Formula; System; Functional; Remark; out-of-plane IR intensity per cell [km/mol]
α-cristobalite SiO2(101) with 4.9 single silanols per nm²; "band of the Hf-S stretch of SH bonded to Hf (mixed with the torsion of SH bonded to Hf; one mode per cell) at the reacting site after the step O-HfBr3* + H2S → O-HfBr2(SH)* + HBr (earlier: HfBr4 binds at O-H and loses Br as HBr), 1.6 nm² cell"; r2SCAN+rVV10; "not checked against measurements; the product may have lower forms; less sure, as it couples to atoms that were held"; 0.1